With r²SCAN, we obtain for the (110) face of Ag2BeSnS4 [I-42m, No. 121] a surface energy of 0.5 J/m2. With r²SCAN, we obtain for the (001) face of Hf4N5 [I4/m, No. 87] a surface energy of 1.4 J/m2. Calculations on the (10-11) face of HfNbMoN3 [R3, No. 146] with r²SCAN yield a surface energy of 2.9 J/m2. Calculations on the (312) surface of GaB4As5 [I-4] with r2SCAN+rVV10 yield a surface energy of 1.4 J/m2. Calculations on the (100) face of LiScZr15O31 [P1, No. 1] with r²SCAN (remark: may be polar) yield a surface energy of 1.1 J/m2. With r²SCAN, we obtain for the (110) face of ordered K0.875Na0.125 [Fm-3m, No. 225] a surface energy of 0.1 J/m2. With r²SCAN, we obtain for the (001) face of LaTmO2Te [I4mm, No. 107] (remark: may be polar) a surface energy of 0.8 J/m2. Calculations on the (10-11) face of PbMg8Si7F48 [R-3, No. 148] with r²SCAN yield a surface energy of 0.8 J/m2. With r²SCAN, we obtain for the (221) surface of KCuAu4 [Cmmm] a surface energy of 0.8 J/m2. Calculations on the (001) face of Sr4La5In5Ta2O24 [P-1, No. 2] with r²SCAN yield a surface energy of 1.1 J/m2. Calculations on the (110) face of SrAl2Te4 [Fddd, No. 70] with r2SCAN+rVV10 yield a surface energy of 0.4 J/m2. With r2SCAN+rVV10, we obtain for the (011) face of Ti(NO3)4 (titanium tetranitrate) [P21/c, No. 14] a surface energy of 0.1 J/m2. With r²SCAN, we obtain for the (10-10) face of Mn2ZnC [P63/mmc, No. 194] a surface energy of 1.5 J/m2. Calculations on the (001) surface of CaV3O8 [C2/m] with r²SCAN yield a surface energy of 0.6 J/m2. Calculations on the (11-29) surface of TeF6 [R-3] with r2SCAN+rVV10 yield a surface energy of 0.1 J/m2. Calculations on the (101) face of (NH4)3RbSn4Cl8F4 [P1, No. 1] with r²SCAN (remark: perhaps lowered by a distortion) yield a surface energy of 0.1 J/m2. Calculations on the (001) surface of Ba3SrCa2Mo2O12 [P-4m2] with r²SCAN yield a surface energy of 1.0 J/m2. With r²SCAN, we obtain for the (013) face of Tm2Te3 (thulium sesquitelluride) [Fddd, No. 70] a surface energy of 0.4 J/m2. With r2SCAN+rVV10, we obtain for the (11-23) face of Tl6SiCS7 [R3, No. 146] (remark: perhaps lowered by a distortion) a surface energy of 0.3 J/m2. Calculations on the (10-11) face of ordered Ta0.5Nb0.5C [P63/mmc, No. 194] with r²SCAN yield a surface energy of 2.5 J/m2. With r²SCAN, we obtain for the (114) surface of Y2Ge5 [Pmmn] a surface energy of 0.9 J/m2. With r²SCAN, we obtain for the (100) face of ordered KHf0.75Ti2.25N4 [P4mm, No. 99] a surface energy of 1.3 J/m2. With r2SCAN+rVV10, we obtain for the (011) surface of TaVO4 [P21212] a surface energy of 1.3 J/m2. Calculations on the (11-20) face of HfNi2Zn3 [P6/mmm, No. 191] (no spin) with r²SCAN yield a surface energy of 1.7 J/m2. With r²SCAN, we obtain for the (101) face of L10 MnGa a surface energy of 1.1 J/m2. Calculations on the (112) face of NbSi [Cmcm, No. 63] with r²SCAN yield a surface energy of 1.8 J/m2. Calculations on the (1-10) surface of La5ThW2O13Cl5 [P-1] with r2SCAN+rVV10 yield a surface energy of 0.8 J/m2. With r2SCAN+rVV10, we obtain for the (100) face of half-Heusler ScNiSb [F-43m, No. 216] (no spin) (remark: may be polar) a surface energy of 1.8 J/m2. Calculations on the (110) face of PbAu2O4 [I41/a, No. 88] with r²SCAN (remark: may be polar) yield a surface energy of 1.1 J/m2. With r²SCAN, we obtain for the (21-31) surface of TlBa2NbO6 [R-3] a surface energy of 1.1 J/m2. Calculations on the (100) face of Ga2BAs3 [Cmc21, No. 36] with r²SCAN yield a surface energy of 0.7 J/m2. With r²SCAN, we obtain for the (01-15) face of LiAl2TaO6 [R3, No. 146] a surface energy of 1.7 J/m2.